DFT results

θ-Al2O3 [C2/m]; r2SCAN; formation energy: -3.3 eV/atom [observed: Al2O3 (phase not stated): formation enthalpy -1676 kJ/mol, or -3.474 eV/atom (298.15 K)]
Cs2Co2O5 [C2/m, No. 12]; r2SCAN+U; formation energy: -1.2 eV/atom
NaNbV2O6 [C2/m]; r2SCAN+U; formation energy: -2.6 eV/atom
VCl2·2H2O [C2/m]; r2SCAN+rVV10; formation energy: -1.3 eV/atom
Tl2Hg3S4 [C2]; optB88-vdW; formation energy: -0.2 eV/atom
B1 cadmium telluride; r2SCAN; formation energy: -0.4 eV/atom [observed: CdTe (zincblende, F-43m): formation enthalpy -0.479 eV/atom]
Mn2TiO2F4 [P42nm, No. 102]; r2SCAN+U; formation energy: -3.0 eV/atom
greenockite (cadmium sulfide); PBE; formation energy: -0.7 eV/atom [observed: formation enthalpy -154.56 kJ/mol, or -0.80098 eV/atom (298 K)]
VBr2 [Pnn2]; r2SCAN+rVV10; formation energy: -1.2 eV/atom [observed: VBr2 (P-3m1): formation enthalpy -365.3 kJ/mol (298 K)]
YAlGeO5 [Pbam]; r2SCAN; formation energy: -3.0 eV/atom
Ca3Al4B12 [I4/mmm]; r2SCAN; formation energy: -0.4 eV/atom
Be6Nb2VN9 [P1, No. 1]; r2SCAN; formation energy: -1.1 eV/atom
K2NaBiO4 [P2/c, No. 13]; r2SCAN; formation energy: -1.5 eV/atom
Rb2PtC4 [P-3m1, No. 164]; r2SCAN+rVV10; formation energy: 0.1 eV/atom
K2V5O13 [C2, No. 5]; r2SCAN+U; formation energy: -2.3 eV/atom
NaPd3H6 [Cmmm]; r2SCAN; formation energy: -0.1 eV/atom